Relaxed structures from a DFT study of Al(CH3)2Cl adsorbed on Al-terminated RuAl(100) precovered with 22.3 Ru per nm²

They can include metastable forms and reference structures, such as a clean host or a free molecule. Learned potentials proposed many of the starting structures, and made any amorphous part.

A slab (Al48Ru60, net moment 3.1 μB), relaxed in rev-vdW-DF2 with the first 48 atoms held:
108
Lattice="10.7907 0 0 -4.1503 9.9606 0 0 0 30" pbc="T T F"
Al 0 0 6
Al 4.15 0.83 6
Al 8.3 1.66 6
Al 1.66 2.49 6
Al 5.81 3.32 6
Al -0.83 4.15 6
Al 3.32 4.98 6
Al 7.471 5.81 6
Al 0.83 6.64 6
Al 4.98 7.471 6
Al -1.66 8.3 6
Al 2.49 9.131 6
Ru 2.075 0.415 7.496
Ru 6.225 1.245 7.496
Ru -0.415 2.075 7.496
Ru 3.735 2.905 7.496
Ru 7.886 3.735 7.496
Ru 1.245 4.565 7.496
Ru 5.395 5.395 7.496
Ru -1.245 6.225 7.496
Ru 2.905 7.056 7.496
Ru 7.055 7.886 7.496
Ru 0.415 8.716 7.496
Ru 4.565 9.546 7.496
Al 0 0 8.993
Al 4.15 0.83 8.993
Al 8.3 1.66 8.993
Al 1.66 2.49 8.993
Al 5.81 3.32 8.993
Al -0.83 4.15 8.993
Al 3.32 4.98 8.993
Al 7.471 5.81 8.993
Al 0.83 6.64 8.993
Al 4.98 7.471 8.993
Al -1.66 8.3 8.993
Al 2.49 9.131 8.993
Ru 2.075 0.415 10.489
Ru 6.225 1.245 10.489
Ru -0.415 2.075 10.489
Ru 3.735 2.905 10.489
Ru 7.886 3.735 10.489
Ru 1.245 4.565 10.489
Ru 5.395 5.395 10.489
Ru -1.245 6.225 10.489
Ru 2.905 7.056 10.489
Ru 7.055 7.886 10.489
Ru 0.415 8.716 10.489
Ru 4.565 9.546 10.489
Al -1.643 8.289 11.941
Al 10.747 0.029 11.95
Al 4.173 0.823 11.964
Al 8.28 1.674 11.991
Al 1.645 2.516 11.966
Al 5.839 3.301 11.99
Al -0.824 4.154 11.985
Al 3.322 4.979 11.97
Al 7.486 5.793 11.964
Al 0.848 6.628 11.975
Al 4.951 7.475 11.966
Al 2.489 9.124 11.986
Ru 2.039 0.422 13.394
Ru 7.035 7.915 13.394
Ru -0.454 2.105 13.509
Ru 3.753 2.896 13.465
Ru 1.275 4.571 13.528
Ru 5.411 5.382 13.466
Ru -1.21 6.225 13.487
Ru 2.912 7.025 13.528
Ru 0.429 8.684 13.487
Ru 4.523 9.57 13.51
Ru 6.225 1.223 13.56
Ru 7.905 3.744 13.56
Al 10.75 0.027 14.832
Al 4.066 0.782 14.79
Al 1.656 2.45 14.832
Al 7.483 5.905 14.79
Al 5.016 7.489 14.832
Al -1.713 8.336 14.762
Al 5.808 3.322 14.941
Al 3.427 4.909 14.912
Al 8.26 1.687 15.001
Al -0.754 4.203 14.963
Al 0.861 6.62 14.967
Al 2.471 9.04 14.962
Ru 1.978 0.38 16.454
Ru 3.627 2.619 16.538
Ru 5.619 5.605 16.539
Ru -1.442 6.486 16.543
Ru 7.051 7.988 16.454
Ru 0.099 8.798 16.543
Ru 5.902 1.03 16.574
Ru -0.324 2.078 16.588
Ru 7.961 4.115 16.576
Ru 1.538 4.36 16.606
Ru 3.209 6.865 16.607
Ru 4.599 9.46 16.587
Ru 0.861 6.622 17.534
Ru 8.13 1.771 17.568
Ru 5.879 3.273 17.556
Ru -0.661 4.389 17.717
Ru 2.335 8.884 17.715
Ru 3.675 4.744 17.926
Ru -4.132 9.948 18.042
Ru 1.702 2.263 18.121
Ru 5.208 7.519 18.122
Ru 3.809 0.678 18.211
Ru 7.482 6.184 18.211
Ru -1.877 8.446 18.154
